Calculated properties

monoclinic Y6As2SbBi3 [C2/m, No. 12] (under uniaxial strain of -4.5% in the [100] direction, other dimensions fixed) was studied in AM05, where its N(E) within ~0.4 eV of EF equals 0.177 states/eV per atom.